DFT results

Nb2MnPd [P4/mmm], Co substituting for Pd, 1 in 8 | HSE06 | density of states within about 0.4 eV of the Fermi level: 0.462 states/eV per atom
tetragonal SrAc2S2H4 (100) [I4/mmm], 6.2 Å film | r2SCAN | ionization potential: 3.7 eV
trigonal Ag4CuIn intermetallic [P3m1], (11-20) slab, 7.3 Å film | AM05 | density of states within about 0.2 eV of the Fermi level: 0.356 states/eV per atom
rhombohedral magnesium mercury telluride (MgHg3Te4) [R3m], (11-20) slab, 6.9 Å film | PBEsol+D3(BJ) | ionization potential: 5.0 eV
orthorhombic Nb5Si2P [Fmmm], As on the P site, 1 in 4 | SOGGA | density of states within about 0.4 eV of the Fermi level: 0.526 states/eV per atom
tetragonal yttrium ruthenium fluoride (Y2RuF2) [I4/mmm], (100) slab, 5.2 Å film | PET-MAD-S 1.6 (machine-learned potential) | surface energy: 1.4 J/m²
cubic barium europium rhenium oxide (Ba2EuReO6) [Fm-3m], (110) slab, 8.9 Å film | SevenNet-0 (machine-learned potential) (remark: not the ground state) | surface energy: 0.7 J/m²
HfPdSi2 [Pmc21], (010) surface, 13.9 Å film | r2SCAN | work function: 3.4 eV
hexagonal Hf3IrAu2Al3 intermetallic [P-62m], (10-10) slab, 17.3 Å film | SG4 (remark: doubtful: it includes the strain energy of another functional's geometry) | surface energy: 2.1 J/m²
tetragonal hafnium telluride (Hf3Te) [I-4] | optPBE-vdW | volume: 22 Å³ per atom
rhombohedral Ga4Al2PBi5 [R3] | LDA | density of states within about 0.4 eV of the Fermi level: 0.098 states/eV per atom
hexagonal Zr12Ir2Te3Se [P-6] | PET-OMat-S (machine-learned potential) | shear modulus (Hill average): 41.26 GPa | Young's modulus (Hill average): 110.0 GPa | highest zone-centre vibration of the computed cell: 226.7 cm⁻¹ | energy of mixing from Zr6IrTe2 and Zr6IrSe2 in the P-62m structure: 4.248 meV/atom | Poisson's ratio (Hill average): 0.333 | longitudinal speed of sound in a polycrystal: 4.448 km/s